Computed values

gaseous SiO(OH)2, name: dihydroxooxosilicon; binary-encounter-Bethe (BEB) theory on Hartree-Fock orbitals with an ωB97M-V threshold (remark: not checked against measurements); total electron-impact ionization cross section at 12 eV 0.148 Å²; total electron-impact ionization cross section at 15 eV 0.634 Å²; total electron-impact ionization cross section at 20 eV 1.88 Å²; total electron-impact ionization cross section at 30 eV 4.18 Å²; total electron-impact ionization cross section at 50 eV 6.42 Å²; total electron-impact ionization cross section at 70 eV 7.20 Å²
amorphous Al2O3 with a surface OH density of 7.2 nm⁻², Si atom (in Br3Si; bonded to 3 Br, and to O of the surface) of reacted SiBr4 (split into Br3HOSi (with OH from the slab, with no bond to the surface) and Br (on Al)), coverage 0.90 per nm²; PBEsol ΔSCF on r2SCAN+rVV10 geometries (remark: its lab check passed, but had no case like this; one small patch, and a learned potential made the glass; the surface is metastable, as it has a lower form; other products may be lower); core-level Si 2p3/2 binding energy (from the vacuum level of the adsorbate-free surface, calibrated to one measured line) 107.92 eV
pristine Cu(111), O atom (bonded to S) of intact adsorbed MeSO3H, coverage 1.14 per nm²; PBEsol ΔSCF on r2SCAN+rVV10 geometries (remark: not checked against measurements); core-level O 1s binding-energy shift (relative to O bonded to S in gaseous MeSO3H, after adding the adsorbate-free surface's work function) -1.44 eV
bond scission in Mo(NH2)I3* to give MoI3* and NH2* on a β-Mo2N(001) slab terminated by Mo and N atoms; optB88-vdW//rev-vdW-DF2 (remark: the same calculation in rev-vdW-DF2 missed its lab check; the program warned about an electronic state; close to its periodic image, so may depend on the cell's size; further bonds break past the saddle); activation barrier from the adsorbed reactant 1.16 eV
the reaction Ru(EtCp)(dmpd)* + O* → Ru(EtCp)* + CH3C(CH2)CHC(CH2)(CH3)O* on Ru(10-15), dmpd: 2,4-dimethylpentadienyl; rev-vdW-DF2 (remark: this method puts whole depositions too far uphill); reaction energy (each species adsorbed separately) -0.66 eV
a-InGaZnO4 model prepared by cooling at 270 K/ps, O atom (bonded to 1 In, 1 Ga and 2 Zn; 3.48 Å from the defect) at interstitial H (charge -1; as H on metal; nearest metals Zn at 1.7 Å, In at 2.0 Å, Zn at 2.1 Å, Ga at 2.7 Å and Ga at 3.4 Å); HSE06 on r2SCAN geometries (remark: such values missed their lab check; a learned potential made the glass; usually not the lowest form at this charge); quadrupole coupling C_Q of ¹⁷O -2.35 MHz
gas-phase dissociative electron attachment e⁻ + AlMe2(nPr) → AlMe2 + nPr⁻; ωB97M-V//ωB97X-D3(BJ) (remark: not checked against measurements); thermochemical threshold energy at 0 K 3.49 eV
the gas-phase reaction MgMe2 + NH3 → MgMe(NH2) + CH4; PBE0-D3(BJ); magnitude of the transition state's imaginary frequency 1378 cm-1; N-H distance in the transition state (breaking bond) 1.320 Å; Mg-C distance in the transition state (breaking bond) 2.273 Å; C-H distance in the transition state (forming bond) 1.449 Å; Mg-N distance in the transition state (forming bond) 2.031 Å
(001)-oriented monoclinic HfO2 on amorphous SiO2, Hf atom (bonded to 6 O at 1.94 to 2.20 Å; 2.1 Å from the defect's centre; 1.2 Å into the monoclinic HfO2 from the interface) at an O vacancy with added 2 H (charge +4; 1.6 Å into the monoclinic HfO2 from the interface) in a stack; r2SCAN ΔSCF on HSE06 geometries (remark: atoms' shifts narrowly missed their lab check; one small model of the interface; the passivant doesn't stay bonded at the defect; a final state kept from drawing electrons into an empty level; the frozen core made Hf's shifts 21% too large in test molecules); core-level Hf 4f binding-energy shift (relative to the mean line inside the monoclinic HfO2 without the defect) 2.34 eV
SiO2(101) (α-cristobalite, 4.9 single silanols/nm²), band of the twist of CH2 bonded to C and Si (mixed with the rock of CH3 bonded to C; the higher in wavenumber of 2 such; one mode per cell) at the reacting site after the step O-H* + Si(nPr)(OMe)3 → O-Si(nPr)(OMe)2* + MeOH, 1.6 nm² cell; rev-vdW-DF2 (remark: not checked against measurements; the product may have lower forms); infrared intensity (per cell, field normal to the surface) 0.0 km/mol
Si vacancy near the interface of SiO2 on Si(001) under 1.5% biaxial compression, 7.7 Å into the Si from interface 1, at a site bonded to 4 Si; HSE (remark: one site in one model; one charge is only metastable; this method missed its lab check); transition level above valence band of amorphous SiO2 (+1/0) 3.49 eV; transition level below conduction band of amorphous SiO2 (+1/0) 3.99 eV
SrTiO3 (perovskite, 8 f.u.) with 1 Mg-for-Ti and 2 Ta-for-Ti substitutions, lowest arrangement found, stress-free, space group P1, pseudocubic axes a ≤ b ≤ c; GGA-PBEsol (remark: not checked against measurements; its symmetry isn't settled; omits the quantum motion that keeps real SrTiO3 non-polar; includes local shifts around the defects); mean polar displacement of Ti along a 0.027 Å; mean polar displacement of Ti along b 0.028 Å; mean polar displacement of Ti along c 0.050 Å
Si2H6* dissociation to SiH3SiH2* and H* on CH3CH(CH3)O-precovered (4.4 nm⁻²), Si-terminated C54-TiSi2(111), 1.36 nm² cell; rev-vdW-DF2 (remark: this method missed its lab check on clean surfaces' barriers; the layer has a lower arrangement that the search missed; the surface itself rearranges; counts from the reactant's rearranged layer; the top may be too high, as its layer is in a higher form than the reactant's; the search may have missed a lower arrangement of the layer; the barrier may be far too high, as the top wasn't joined to the reactant; no saddle, as the path falls straight to the products; further bonds break past the saddle); energy of the proposed path's top relative to the gas-phase reactant 0.72 eV
WF adsorbed on the W (110) facet; rev-vdW-DF2 (remark: this method missed its lab check); formation energy (against W(s), HF(g) and H2(g)) -0.52 eV
amorphous Si3N4 with 4.3 NH2 and 4.3 NH per nm², reaction NH2* + BuSH → SBu* + NH3 (BuSH = butanethiol), 1.16 nm² cell; r2SCAN+rVV10 (remark: this method missed its lab check on barriers; its edge-sharing tetrahedra may be unusually reactive; one patch of a glass that a learned potential made; the slab has a lower form); activation barrier (from the adsorbed state) 1.05 eV; transition-state energy (relative to the separated reactants) 0.28 eV
4H-SiC (space group P63mc), interstitial W, 4H polytype, charge +3, spin 1/2, about Cs symmetry, nucleus: C with 4 Si at 1.77 to 1.90 Å, 4.09 Å from the atom with the most spin, mean of 2 alike; DD-PBE0 on HSE06 geometries; isotropic ¹³C hyperfine coupling a 8.82 MHz; axial ¹³C hyperfine coupling b (A∥ = a + 2b) 1.68 MHz; net spin on the atom (in its Voronoi cell) 0.013 electrons
diamond cubic Si (space group Fd-3m), substitutional Pd atom, charge 0, atom: Si with 3 Si at 2.36 to 2.38 Å and 1 Pd at 2.37 Å, 2.4 Å from the defect; r2SCAN ΔSCF (remark: such values missed their lab check; the ground state's spin is unsure; one k-point can split like atoms by about 0.3 eV; the frozen core may make Si's shifts 10 to 20% too large); initial-state part of the Si 2p shift (relative to the perfect crystal) 0.38 eV
the reaction MoF6* → MoF5* + F* on Mo(110) precovered with 7.1 F per nm², 1.12 nm² cell; r2SCAN+rVV10//rev-vdW-DF2 (remark: the same calculation in rev-vdW-DF2 missed its lab check on clean surfaces' barriers; the layer rearranges into a higher form than its reference, and a lower one may exist; no saddle, as the path falls straight to the products; further bonds break past the saddle; the top lies below the separated reactants or products); energy of the proposed path's top relative to the gas-phase reactant -2.97 eV
gaseous BCl3(CO); PBE0-D3(BJ); dipole moment 2.79 D; HOMO energy -8.70 eV; calculated HOMO-LUMO gap 5.95 eV; zero-point energy 41.4 kJ/mol; standard entropy at 298 K 345 J/(mol K); harmonic wavenumber of the strongest infrared band 795 cm-1
the gas-phase dissociative ionization e⁻ + GeOI2 → GeOI⁺ (rearranged) + I + 2 e⁻; CCSD(T)//ωB97X-D3(BJ) (remark: not checked against measurements); thermochemical threshold energy at 0 K 10.20 eV
adsorbed C2H4 on an unsupported MoS2 monolayer, coverage 0.72 per nm², intact; r2SCAN+rVV10; shortest nonbonded distance from adsorbate C to surface S 3.49 Å; largest change in C-C bond length on adsorption 0.001 Å; largest change in C-H bond length on adsorption 0.001 Å
the aqueous oxidation of the Ge-Si bond of Ge(SiH3)(OH)2-SiH3 (a cluster model of SiGe) by H2O2, 2 further explicit waters, etchant at 1 mol/L, an alternative to the lowest path found, multistep oxidation; LC-ωPBE-D3(BJ)/SMD//B3LYP-D4 (remark: this method missed its lab check; ωB97M-V's barriers for Ge and SiGe are far above those from measured etch rates); Gibbs energy barrier at 25 °C (largest rise from the reactants or any minimum reached first) 116.8 kJ/mol
pristine Ir(111), O atom (in Cl3OW; bonded to W, and to Ir of the surface) of reacted WOCl4 (split into Cl3OW (on Ir) and Cl (on Ir)), coverage 0.98 per nm²; r2SCAN on r2SCAN+rVV10 geometries (remark: other products may be lower); Bader charge of O (ground state) -0.85 e; Bader charge of O (with the core hole, counting its charge) -0.63 e; adsorbate's gain of Bader electrons with the core hole (which overstates the charge transfer) 0.88
hydroxylated monoclinic HfO2(001) slab carrying 7.6 bridging OH groups per square nanometer, band of the O-H stretch of OH bonded to two Hf (4 modes per cell) at the reacting site before the step O-H* + HfCl4 → O-HfCl3* + HCl, 1.1 nm² cell; GGA-PBEsol (remark: such values missed their lab check in r2SCAN+rVV10); harmonic wavenumber (intensity-weighted mean) 3712 cm-1